Calculated properties

Calculations on Re substituting for Si in 3C-SiC (charge state +1, 2 unpaired electrons, free-carrier scattering neglected, defect concentration 1 × 10²⁰ cm⁻³) with r²SCAN + T-matrix and Boltzmann transport (remark: this method missed its lab check on dopants that give free carriers; the defect's scattering is probably a little low; leaves out scattering by the defect's spin or reorientation) yield a κ_lat at 300 K with the defect modeled as a pure force-constant perturbation of 357 W/m-K.